[HSE06 on r²SCAN geometries] amorphous InGaZnO4 of low density (5.24 g/cm³), In atom (bonded to 6 O; 3.86 Å from the defect) at an O vacancy (charge 0; the missing O was bonded to 1 In, 2 Ga and 1 Zn; nearest metals Zn at 1.7 Å, Ga at 1.8 Å, Ga at 1.9 Å, In at 2.5 Å and Zn at 3.7 Å) (remark: such values missed their lab check, which had only other elements; a learned potential made the glass): nuclear quadrupole interaction constant C_Q(¹¹⁵In) = 313 MHz
[LAK on r²SCAN geometries] amorphous In-Ga-Zn oxide (In:Ga:Zn = 2:1:1), In atom (bonded to 5 O; 3.36 Å from the defect) at interstitial H (charge +1; as a hydroxyl; nearest metals Zn at 2.3 Å, In at 2.6 Å, In at 2.7 Å, In at 2.9 Å and In at 2.9 Å) (remark: such values missed their lab check, which had only other elements; a learned potential made the glass; the sign means little, as η is near 1): nuclear quadrupole interaction constant C_Q(¹¹⁵In) = -150 MHz
[HSE06 on r²SCAN geometries] amorphous In-Ga-Zn-O (In:Ga:Zn = 5:1:6), In atom (with a share of the trapped electrons; neighbours O at 2.07, 2.20 and 2.41 Å; H at 2.19 Å; nearest metal Zn at 2.61 Å; 2.18 Å from the defect) at an O vacancy holding one H (charge -1; as H on metal; the missing O was bonded to 1 In, 1 Ga and 1 Zn; nearest metals Ga at 1.6 Å, In at 2.2 Å, Zn at 2.9 Å, In at 3.3 Å and In at 3.5 Å) (remark: such values missed their lab check, which had only other elements; a learned potential made the glass; it may ionize in a larger cell; metals trap two of the electrons, and in HSE06 such forms are almost never as stable as charge +1): nuclear quadrupole interaction constant C_Q(¹¹⁵In) = -313 MHz, electric field gradient asymmetry parameter = 0.46
[DFT (r2SCAN)] amorphous In-Ga-Zn-O (In:Ga:Zn = 3:1:2), In atom (bonded to 6 O at 2.07 to 2.37 Å), defect-free, quenched sample 1 (remark: such values missed their lab check, which had only other elements; a learned potential made the glass): nuclear quadrupole interaction constant C_Q(¹¹⁵In) = 219 MHz, electric field gradient asymmetry parameter = 0.88
[r²SCAN with semicore states] amorphous In-Ga-Zn-O (In:Ga:Zn = 4:2:3), In atom (bonded to 6 O at 2.04 to 2.30 Å), defect-free, quenched sample 6 (remark: such values missed their lab check, which had only other elements; a learned potential made the glass; the sign means little, as η is near 1): nuclear quadrupole interaction constant C_Q(¹¹⁵In) = 258 MHz
[HSE06 on r²SCAN geometries] amorphous ternary oxide containing indium and zinc in a mole ratio of 5 to 1, In atom (bonded to 5 O at 1.99 to 2.28 Å), defect-free, quenched sample 1 (remark: such values missed their lab check, which had only other elements; a learned potential made the glass; the sign means little, as η is near 1): nuclear quadrupole interaction constant C_Q(¹¹⁵In) = 307 MHz
[LAK on r²SCAN geometries] amorphous In-Zn oxide (In:Zn = 1:1), In atom (neighbours O at 2.02, 2.12, 2.13, 2.17 and 2.23 Å; nearest metal In at 3.22 Å; 2.8 Å from the defect) at interstitial H (charge +1; as a hydroxyl; nearest metals In at 2.6 Å, In at 2.6 Å, In at 2.7 Å, In at 2.8 Å and In at 2.8 Å) (remark: such values missed their lab check, which had only other elements; a learned potential made the glass; includes a lasting rearrangement of the glass): nuclear quadrupole interaction constant C_Q(¹¹⁵In) = -196 MHz, electric field gradient asymmetry parameter = 0.21
[DFT (r2SCAN)] amorphous In2O3 (a-In2O3), In atom (bonded to 6 O; 2.62 Å from the defect) at an O vacancy holding two H (charge +2; as one H on metal and a hydroxyl; the missing O was bonded to 4 In; nearest metals In at 2.0 Å, In at 2.3 Å, In at 2.4 Å, In at 3.0 Å and In at 3.7 Å) (remark: such values missed their lab check, which had only other elements; a learned potential made the glass): nuclear quadrupole interaction constant C_Q(¹¹⁵In) = -187 MHz, electric field gradient asymmetry parameter = 0.51